Formula, System, Method, Distance between Ru and its nearest neighbor O in the -1 charge state [Å], Magnitude of the Ru displacement from its lattice site for defect charge -1 [Å], Distance between Ru and its nearest neighbor O in the -2 charge state [Å], Magnitude of the Ru displacement from its lattice site for defect charge -2 [Å], Distance between Ru and its nearest neighbor O in the -3 charge state [Å], Magnitude of the Ru displacement from its lattice site for defect charge -3 [Å]
hafnon (hafnium silicate), substitutional ruthenium impurity at the silicon site, DD-RSH-CAM, 1.87, 0.01, 1.91, 0.34, 1.97, 0.95